At the r2SCAN+rVV10 shifted to the HSE06 gap level, SbSeF [P3m1] shows a refractive index perpendicular to the c axis at 589 nm of 3.37 and a c-axis refractive index at 589 nm of 3.08.